DFT results

the reaction of the F⁻ anion with SiH2F–GeH3 (model compound for SiGe) that cleaves the Si–Ge linkage in water (associative pathway, 3 additional explicit waters, etchant concentration 1 mol/L) was studied in ωB97M-V/C-PCM//B3LYP-D4 (remark: this method missed its lab check; ωB97M-V's barriers for Ge and SiGe are far above those from measured etch rates), where its Gibbs energy barrier at 25 °C (largest rise from the reactants or any minimum reached first) equals 37.4 kJ/mol and its log10 of the Eyring rate per bond in s⁻¹ (25 °C, 1 mol/L of etchant) equals 6.2.